Computed values

At the r²SCAN level, Zn$_8$Ni$_4$Mg (I4/mmm) shows an E$_{form}$ of -0.21 eV per atom. According to r2SCAN+rVV10, C$_{10}$H$_{10}$F$_6$N$_2$PPd (P$\bar{1}$) has an E$_{form}$ of -0.70 eV per atom. At the r2SCAN+U level, MgFe2SbO6 (P1) shows an E$_{form}$ of -1.93 eV per atom. According to r²SCAN, Ru$_2$LaSi (Cmcm) has an E$_{form}$ of -0.64 eV per atom. According to r²SCAN, SnAu$_4$La$_2$Sb (P$\bar{3}$m1) has an E$_{form}$ of -0.82 eV per atom. According to r²SCAN, Sr3FeN3 (P63/m) has an E$_{form}$ of -0.81 eV per atom. According to r²SCAN, Ag2AlF5 (Cmcm) has an E$_{form}$ of -2.51 eV per atom. At the r²SCAN level, SnGa$_2$Ni$_5$ (I4/mmm) shows an E$_{form}$ of -0.24 eV per atom. According to r2SCAN+rVV10, Au$_2$CuFrS$_2$ (C2/m) has an E$_{form}$ of -0.53 eV per atom. According to r2SCAN+rVV10, PuLiH$_2$Cl$_8$ (P$\bar{1}$) has an E$_{form}$ of -1.44 eV per atom. According to r2SCAN+U, CeKRb$_2$Br$_6$ (P2$_1$/c) has an E$_{form}$ of -2.12 eV per atom. According to r2SCAN+U+rVV10, VSrNa$_2$Cl$_6$ (R3) has an E$_{form}$ of -2.12 eV per atom. At the r2SCAN+rVV10 level, AgRb$_2$AsS$_4$ (Fddd) shows an E$_{form}$ of -0.74 eV per atom. At the r²SCAN level, Mn6Ru6Ga3Ge (R-3m) shows an E$_{form}$ of -0.33 eV per atom. At the r²SCAN level, Zn$_{10}$Co$_2$Sc (Cmcm) shows an E$_{form}$ of -0.14 eV per atom. According to r²SCAN, Zr$_3$PSe$_3$ (P2$_1$/m) has an E$_{form}$ of -1.59 eV per atom. At the r²SCAN level, AuAg$_3$Y$_4$ (P4/mmm) shows an E$_{form}$ of -0.47 eV per atom. At the r2SCAN+U level, WSrF$_5$ (C2/c) shows an E$_{form}$ of -3.23 eV per atom. At the r2SCAN+rVV10 level, HfKRbS$_3$ (C2/c) shows an E$_{form}$ of -1.70 eV per atom. According to r²SCAN, Ag$_4$Ba$_3$ (C2/m) has an E$_{form}$ of -0.27 eV per atom. At the r2SCAN+rVV10 level, Y$_3$La$_4$S$_8$ (C2/m) shows an E$_{form}$ of -2.37 eV per atom. At the r2SCAN+rVV10 level, K5SbO4Br2 (Amm2) shows an E$_{form}$ of -1.77 eV per atom. According to r²SCAN, Sn$_3$NiSr (Cmmm) has an E$_{form}$ of -0.44 eV per atom. According to r²SCAN, AuCu$_2$Pd$_2$Mn (Pmc2$_1$) has an E$_{form}$ of -0.23 eV per atom.